Simulation summary

| Compound | Symmetry | Case | Functional | Remark | Result |
|---|---|---|---|---|---|
| CrRh3 | Pm-3m | +3.6% uniaxial strain along [111], other dimensions held | LAK | - | electronic density of states near the Fermi level (within about 0.2 eV) 1.045 states/eV per atom; average band velocity magnitude at E_F 4.778 10⁵ m/s; spin polarisation near the Fermi level 22.79 %; max. atomic spin moment m_s 3.134 μ_B |
| Co4AgCu | Amm2 | - | DFT (PBEsol) | - | electronic density of states near the Fermi level (within about 0.2 eV) 0.993 states/eV per atom; spin polarisation near the Fermi level -68.42 %; G_H 64.46 GPa; Young's modulus (Voigt–Reuss–Hill average) 173.7 GPa; max. atomic spin moment m_s 1.724 μ_B; Poisson's ratio (Voigt–Reuss–Hill average) 0.347 |
| Ru3Pt2Ag | Cm | +1% biaxial strain in the (001) plane | r2SCAN meta-GGA | - | electronic density of states near the Fermi level (within about 0.2 eV) 1.128 states/eV per atom; E_strained − E_unstrained 4.281 meV per atom; half-trace of the in-plane stress tensor (compression negative) 4.513 GPa |
| Mn2Fe5Pt | Imm2 | - | DFT (PBEsol) | not the ground state | electronic density of states near the Fermi level (within about 0.2 eV) 1.199 states/eV per atom; spin polarisation near the Fermi level 3.90 %; max. atomic spin moment m_s 1.521 μ_B |
| TiTaNbCo | F-43m | on the lattice of TiTaMoCo | HSE06 hybrid DFT | - | electronic density of states near the Fermi level (within about 0.2 eV) 0.788 states/eV per atom; spin polarisation near the Fermi level 1.01 %; max. atomic spin moment m_s 1.587 μ_B |
| CaAuZn2Ga | I4mm | on the lattice of SrAuZn2Ga | MGGAC | - | electronic density of states near the Fermi level (within about 0.2 eV) 0.443 states/eV per atom |
| Ti3CrC4 | R-3m | - | SCAN+rVV10 | - | electronic density of states near the Fermi level (within about 0.2 eV) 0.316 states/eV per atom; spin polarisation near the Fermi level 51.39 %; max. atomic spin moment m_s 1.845 μ_B |
| Pd2Ni3In2 | C2/m | +4.5% shear strain between [100] and [010] | HSE06 hybrid DFT | - | electronic density of states near the Fermi level (within about 0.2 eV) 0.391 states/eV per atom; E_strained − E_unstrained 5.383 meV per atom; shear stress 2.712 GPa |